When a neutral Nb monovacancy (V_Nb) (site 1 of 2) in Nb4GeSe8 (P-1, no. 2) (26-atom cell, from the pure elements) is calculated with r2SCAN+rVV10, the formation energy E_f is 3.42 eV.

When a neutral C monovacancy (V_C) in AlMoCN (P3m1, no. 156) (36-atom cell, from the pure elements) is calculated with DFT-PBEsol, the formation energy E_f is 0.62 eV.

We ran DFT-PBEsol on a neutral As-on-Zr antisite (As_Zr) in ordered Hf0.5Zr0.5TiAs (I4mm, no. 107) (30-atom cell, from the pure elements) and found that its formation energy E_f is 3.54 eV.

We ran DFT-r2SCAN on a neutral F monovacancy (V_F) (next to 2 Bi, 8 F, 1 Hg and 1 Na) in NaHgBiF6 (P3, no. 143) (27-atom cell, from the pure elements) and found that its formation energy E_f is 4.27 eV.

When a neutral O monovacancy (V_O) (4-fold site) in BaMg2As2O8 (R-3, no. 148) (52-atom cell, from the pure elements) is calculated with MACE-MPA-0 (machine-learned potential), the formation energy E_f is 2.33 eV.

We ran DFT-HSE06 on a neutral Pt monovacancy (V_Pt) in TaRu2Pt (P4/mmm, no. 123) (32-atom cell, from the pure elements) (remark: doubtful: it includes the strain energy of another functional's geometry) and found that its formation energy E_f is 4.80 eV.

We ran DFT-HSE06 on the neutral Ni self-interstitial (Ni_i) in HfNiAl5 (P4/mmm, no. 123) (28-atom cell, from the pure elements) (remark: doubtful: it includes the strain energy of another functional's geometry) and found that its formation energy E_f is -0.64 eV.

We ran PET-OMat-S (machine-learned potential) on a neutral Zr-on-Pt antisite (Zr_Pt) in Zr2PtPdCu2In2 (P-4m2, no. 115) (32-atom cell, from the pure elements) and found that its formation energy E_f is 3.20 eV.

We ran PET-OMAD-S (machine-learned potential) on a neutral S-on-As antisite in Mo2AsS2 (P-1) (30-atom cell, from the pure elements) and found that its formation energy E_f is -0.53 eV.

When a neutral Te-on-P antisite in UPTe (I4/mmm) (30-atom cell, from the pure elements) is calculated with DFT-r2SCAN (remark: doubtful: it includes the strain energy of another functional's geometry), the formation energy E_f is -0.39 eV.

When a neutral Mo-on-Se antisite (Mo_Se) (next to 4 Mo) in Chevrel-phase YMo6Se8 (30-atom cell, from the pure elements) is calculated with PET-OMat-S (machine-learned potential), the formation energy E_f is 4.74 eV.

When a neutral H interstitial in Cd2SSe (R3m) (48-atom cell, from the pure elements) is calculated with DFT-HSE06 (remark: doubtful: it includes the strain energy of another functional's geometry), the formation energy E_f is 1.93 eV.

When a neutral interstitial Cu atom (Cu_i) in SnGe4O9 (C2, no. 5) (28-atom cell, from the pure elements) is calculated with DFT-PBEsol, the formation energy E_f is 2.02 eV.

When a neutral Cu vacancy (4-fold site) in Sr2AgCu3As4 (P-4m2) (30-atom cell, from the pure elements) is calculated with DFT-HSE06 (remark: doubtful: it includes the strain energy of another functional's geometry), the formation energy E_f is 0.93 eV.

We ran rVV10 on a neutral Hf interstitial in Hf2TaS5Te (P3m1) (36-atom cell, from the pure elements) and found that its formation energy E_f is -1.15 eV.

We ran DFT-HSE06 on a neutral Ta monovacancy (V_Ta) in Fr2TlTaO4 (Imm2, no. 44) (32-atom cell, from the pure elements) (remark: doubtful: it includes the strain energy of another functional's geometry) and found that its formation energy E_f is 16.96 eV.

When a neutral Ca monovacancy (V_Ca) (8-fold site) in Ca5Ga2Al (Fmmm, no. 69) (32-atom cell, from the pure elements) is calculated with DFT-HSE06 (remark: doubtful: it includes the strain energy of another functional's geometry), the formation energy E_f is 2.15 eV.

We ran r2SCAN+SOC on a neutral Nb monovacancy (V_Nb) in ordered Ta0.5Nb0.5W3 (P4/mmm, no. 123) (32-atom cell, from the pure elements) and found that its formation energy E_f is 4.40 eV.

We ran DFT (LDA) on a neutral Ag monovacancy (V_Ag) (site 3 of 4) in Ag5Al7 (Pm, no. 6) (24-atom cell, Al-rich) (remark: doubtful: it includes the strain energy of another functional's geometry) and found that its formation energy E_f is 0.82 eV.

When a neutral Br vacancy (next to 2 Mg) in CsRb2MgBr5 (Immm) (36-atom cell, from the pure elements) is calculated with optB88-vdW (remark: doubtful: it includes the strain energy of another functional's geometry), the formation energy E_f is 4.51 eV.

We ran DFT-PBEsol on a neutral Nb monovacancy (V_Nb) (15-fold site) in Nb3AlC (Cmcm, no. 63) (30-atom cell, from the pure elements) and found that its formation energy E_f is 4.05 eV.

When a neutral Sc-on-Pd antisite (Sc_Pd) in ScPdGa5 (P4/mmm, no. 123) (28-atom cell, from the pure elements) is calculated with r2SCAN+rVV10, the formation energy E_f is 2.11 eV.

When a neutral Mg-on-Zn antisite (Mg_Zn) in Mg2ScZn (P4mm, no. 99) (32-atom cell, from the pure elements) is calculated with DFT-r2SCAN, the formation energy E_f is 0.68 eV.

When a neutral O monovacancy (V_O) (site 1 of 3) in FeSO4 (Pmn2_1, no. 31) (24-atom cell, from the pure elements) is calculated with DFT-r2SCAN (remark: not the ground state), the formation energy E_f is 2.69 eV.